formula	space group	system	method	remark	result	measured
rhombohedral AlInO3	R3c	(11-20)-oriented surface, 7.7 Å thick layer	HSE06@PBE	-	theoretical bandgap energy 3.32 eV	-
cubic PdSe2	Pa-3	(001)-oriented surface, 12.5 Å thick layer	DFT-PBEsol	-	DOS within ~0.2 eV of EF 0.454 states/eV per atom	-
orthorhombic InGa2As3	Imm2	(100)-oriented surface, 8.1 Å thick layer	DFT-PBE	doubtful: the cell isn't fully relaxed	electron affinity 3.82 eV	-
trigonal CsRbSnF6	P3m1	-	PET-MAD-S 1.6+D3(BJ) (machine-learned potential)	-	frequency of the lowest Γ-point optical mode (negative values denote imaginary frequencies) 61.28 cm⁻¹	-
monoclinic W9Ge6Si11Sb	Cm	-	DFT-PBEsol	-	DOS within ~0.4 eV of EF 0.208 states/eV per atom	-
rhombohedral ScZnAlO4	R3m	-	DFT-PBE	-	effective mass of electrons 0.32 m_e	-
orthorhombic NbMo2	Fmmm	(010)-oriented surface, 4.5 Å thick layer	DFT-PBEsol	-	work function Φ 4.53 eV	-
trigonal SnSSe	P3m1	substitutional antimony on the sulfur site (Sb_S) (site 2 of 3), 1/12 substitution	PBE+D3(BJ)	-	a 3.801 Å; unit cell dimension c 17.46 Å; mean dopant–neighbour distance over the 3 closest atoms 2.753 Å; per-atom volume change ΔV/V0 0.221 %	-
wurtzite AlN	P63mc	neutral N interstitial, under -0.5% of biaxial strain in the (0001) plane, 36-atom cell	WC	-	theoretical largest gap near EF 2.079 eV; theoretical HOMO-LUMO gap 0.209 eV	undoped AlN (wurtzite, P63mc): band gap = 6.2 eV (298 K)
trigonal HfNbS4	P-3m1	substitutional antimony on the niobium site (Sb_Nb), 1/4 substitution	PBE+D3(BJ)	-	a 3.560 Å; unit cell dimension c 11.38 Å; mean dopant–neighbour distance over the 6 closest atoms 2.609 Å; per-atom volume change ΔV/V0 4.414 %	-
monoclinic HfTiSe2Te2	P2/m	isolated sheet, 1 ML	PET-OMat-S (machine-learned potential)	doubtful: it includes the strain energy of another functional's geometry	formation energy from the elements -0.97 eV/atom	-
cubic Cd4SO3	Pm-3m	-	MACE-MPA-0 (machine-learned potential)	-	formation energy from the elements -0.88 eV/atom	-
cubic Pt	Fm-3m	(001)-oriented surface, 13.9 Å thick layer	rVV10	-	DOS within ~0.2 eV of EF 1.961 states/eV per atom	-
MgZnO2	P3m1	neutral O vacancy (site 5 of 6), 48-atom cell, from the pure elements	DFT-r2SCAN	-	energy of formation 5.80 eV	-
monoclinic ordered MgS0.5Te0.5	Cm	(010)-oriented surface, 10.8 Å thick layer	PW91	-	electron affinity 3.47 eV	-
trigonal TiSSe	P3m1	isolated sheet, 1 ML	PBE+D3(BJ)	-	formation energy from the elements -1.17 eV/atom	-